First-principles data

According to r2SCAN+rVV10, a surface Si atom (bonded to 3 O, and to C of the adsorbate; 1.7 Å below the adsorbate-free surface's top heavy atom) beside reacted GaMe (split into GaHO (with OH from the slab, with no bond to the surface) and CH3 (on Si)) on α-cristobalite SiO2 (101) with silanol number α_OH = 4.9 nm⁻² (single silanols) (adsorbate coverage of 0.61 per nm²) (remark: other products may be lower) has a shortest bond length Si-O of 1.62 Å, a longest bond length Si-O of 1.63 Å and a bond length Si-C (to the adsorbate) of 1.84 Å.